First-principles data

Compound	Symmetry	System	Theory	Remark	Highest Γ-point phonon frequency [cm⁻¹]
AlP	P42/mnm	+3% biaxial strain in the (100) plane	DFT (LDA)	without LO-TO splitting	442